First-principles data

MoPd4 (space group I4/m), +3% biaxial strain in the (001) plane
functional: SevenNet-l3i5 (machine-learned potential)
volume: 15.3 Å3/atom

LiSr2AgO4 (space group P4/mmm, #123)
functional: HSE03+SOC
computed lowest direct band-gap energy E_dir: 2.182 eV

ordered In0.125Ga0.875Se0.75S0.25 (space group P3m1, #156), uniaxial strain ε = +2% along [11-20]
functional: rVV10
remark: without LO-TO splitting
highest optical phonon frequency at Γ: 298 cm-1

Yb2ScInO (space group P4/mmm, #123)
functional: MACE-MPA-0 (machine-learned potential)
heat of formation: -1.55 eV per atom

Ca2Ta2O7 (space group C2/m)
functional: HSE06
computed band gap: 6.28 eV

ordered Mg0.2Zn0.8Te0.8S0.2 (space group I-4, #82)
functional: r2SCAN
harmonic average of the effective mass of holes over crystal directions: 0.330 mₑ

CaInAsO (space group P63mc)
functional: r2SCAN
remark: doubtful: two programs disagree under PBEsol
orientationally averaged electronic relative permittivity εr,∞: 7.035
polarization-averaged long-wavelength refractive index: 2.652

K5AuI4 (space group I4/mmm, #139)
functional: HISS
computed lowest direct band-gap energy E_dir: 3.670 eV

MgCd2Zn3S6 (space group P3m1, #156)
functional: MACE-MPA-0 (machine-learned potential)
heat of formation: -0.83 eV per atom

Mg2HfS3O (space group Cm, #8)
functional: PBEsol
heat of formation: -1.75 eV per atom

BaSrPt2Ge6 (space group Amm2), -1.5% uniaxial strain along [001], other dimensions held
functional: optB86b-vdW
D(E) averaged from about 0.2 eV below to about 0.2 eV above EF: 0.325 states/eV per atom

GeSi2 (space group Imma, #74), pressure: 6 GPa
functional: r2SCAN
lowest q = 0 optical phonon frequency ν_opt (minus sign if imaginary): 99.62 cm-1
lattice thermal conductivity at 300 K, averaged over x, y and z: 57.83 W/m-K
average κL at 300 K (isotopically pure): 65.13 W/m-K

PbSnSSe (space group R3m, #160), under biaxial strain of -2% in the (0001) plane
functional: SevenNet-0 (machine-learned potential)
E_strain: 2.807 meV per atom
direction-averaged in-plane stress σip (positive for tension): -0.790 GPa

ordered Sr2NCl0.5I0.5 (space group R-3m, #166)
functional: PET-OMat-S (machine-learned potential)
elastic constant C44: 22.77 GPa
Poisson's ratio νH in the Hill approximation: 0.242
isotropic aggregate VP: 4.213 km/s
polycrystalline transverse sound velocity: 2.458 km/s
Debye temperature derived from elastic moduli: 275.6 K

Ta3W2Ru (space group Cmm2)
functional: HSE06
D(E) averaged from about 0.2 eV below to about 0.2 eV above EF: 0.554 states/eV per atom

Ge6S5Se (space group C2/m)
functional: r²SCAN50
computed lowest direct band-gap energy E_dir: 1.683 eV